gaseous InCl2(OPh)⁺, doublet, cation of: dichloro(phenoxo)indium
functional: ωB97X-D3(BJ)
Hirshfeld spin population on the phenoxo ligand: 0.99